MoVSb₄ [Cm, No. 8] by PET-OMAD-S (machine-learned potential) -> B0 107 GPa
BiMgNa [R-3m, No. 166] by PBEsol -> B0 27 GPa